Calculated properties

When a neutral vacancy on the C sublattice (next to 6 Ta) in TiTaAlC [No. 164] (32-site supercell) is calculated with DFT (r2SCAN), the N(E) within ~0.4 eV of EF is 0.374 states/eV per atom. We ran DFT (PBE) on a neutral N vacancy (site 3 of 6) in Ga3AlN3As [P3m1] (48-atom cell) and found that its N(E) within ~0.4 eV of EF is 0.172 states/eV per atom. We ran DFT (r2SCAN) on Ta3WMo2 [No. 38] and found that its N(E) within ~0.4 eV of EF is 0.664 states/eV per atom. We ran PBE+D3(BJ) on NbWS2Se2 [No. 156] (remark: doubtful) and found that its N(E) within ~0.4 eV of EF is 0.380 states/eV per atom. We ran revPBE on a free-standing 2D crystal of Ta2Te3S and found that its N(E) within ~0.4 eV of EF is 0.649 states/eV per atom. We ran DFT (PBE) on a Fe-for-Co substitution in TiCoNiSi6 [No. 156] (1/4 substitution) and found that its N(E) within ~0.4 eV of EF is 0.323 states/eV per atom. When Ta5Ge3 [No. 69] is calculated with WC, the N(E) within ~0.4 eV of EF is 0.378 states/eV per atom. When Ge substituting for Ni in 3R-AgNiO2 [R-3m] (25% Ge) is calculated with rev-vdW-DF2+U, the N(E) within ~0.4 eV of EF is 0.319 states/eV per atom, the spin polarisation of the electronic states near the Fermi level is 78.10 %, the total spin moment ms of the cell is 3.994 μB and the largest atomic spin magnetic moment is 1.583 μB. When TiAlO3 [No. 161] is calculated with DFT (PBEsol), the N(E) within ~0.4 eV of EF is 0.495 states/eV per atom, the spin polarisation of the electronic states near the Fermi level is 91.62 % and the largest atomic spin magnetic moment is 0.679 μB. We ran PBE+D3(BJ) on a neutral N interstitial in hcp Al [P63/mmc] (36-atom cell) and found that its N(E) within ~0.4 eV of EF is 0.386 states/eV per atom. When a neutral vacancy on the Mo sublattice (site 2 of 4) in MoSTe [No. 156] (36-site supercell) is calculated with DFT (LDA), the N(E) within ~0.4 eV of EF is 0.282 states/eV per atom. We ran DFT (PBE) on a Pd-for-Ir substitution in A15 Ti3Ir [No. 223] (1/8 substitution) and found that its N(E) within ~0.4 eV of EF is 1.331 states/eV per atom. When Hf3ZrMn8 [No. 156] is calculated with DFT (PBEsol), the N(E) within ~0.4 eV of EF is 1.246 states/eV per atom, the spin polarisation of the electronic states near the Fermi level is 12.34 %, the largest atomic spin magnetic moment is 0.759 μB and the formation energy referenced to the P63/mmc phases of ZrMn2 and HfMn2 is 0.376 meV per atom. We ran DFT (PBEsol) on TiTaC2 [R-3m] and found that its N(E) within ~0.4 eV of EF is 0.285 states/eV per atom. We ran DFT (r2SCAN) on Ni2SeS [No. 156] and found that its N(E) within ~0.4 eV of EF is 0.654 states/eV per atom. When TaWMoP3 [P3m1] is calculated with DFT (PBEsol), the N(E) within ~0.4 eV of EF is 0.412 states/eV per atom. We ran DFT (PBE) on an Al-for-Pb substitution in Au2PbP2 [No. 63] (25% Al-doped) and found that its N(E) within ~0.4 eV of EF is 0.337 states/eV per atom. When WTiCAl [No. 160] is calculated with RPBE, the N(E) within ~0.4 eV of EF is 0.596 states/eV per atom. We ran rev-vdW-DF2 on neutral H at an interstitial site in platinum (27-site supercell) and found that its N(E) within ~0.4 eV of EF is 1.357 states/eV per atom. We ran DFT (PBE) on neutral B at an interstitial site in C15 CaPt2 (24-site supercell) and found that its N(E) within ~0.4 eV of EF is 0.543 states/eV per atom. We ran DFT (PBEsol) on a neutral vacancy on the P sublattice in ThCr2Si2-type LaCo2P2 [No. 139] (25-site supercell) and found that its N(E) within ~0.4 eV of EF is 0.797 states/eV per atom, its total spin moment ms of the cell is 0.002 μB and its largest atomic spin magnetic moment is 0.001 μB. When a neutral vacancy on the Pd sublattice (next to 3 Al and 6 Y) in YPdAl [No. 157] (27-site supercell) is calculated with LAK, the N(E) within ~0.4 eV of EF is 0.625 states/eV per atom. We ran PBE+D3 on a B-for-C substitution (site 1 of 2) in Pb4C3Ge [No. 115] (8.33% B-doped) (remark: doubtful: the average over energy may be far from the value at the Fermi level itself, and can even change the other way) and found that its N(E) within ~0.4 eV of EF is 0.160 states/eV per atom. When a neutral Cr vacancy in Cr3Fe3Ge2 [P-6m2] (24-atom cell) is calculated with DFT (PBE) (remark: doubtful), the N(E) within ~0.4 eV of EF is 1.039 states/eV per atom, the spin polarisation of the electronic states near the Fermi level is -5.62 %, the total spin moment ms of the cell is 15.55 μB and the largest atomic spin magnetic moment is 2.025 μB.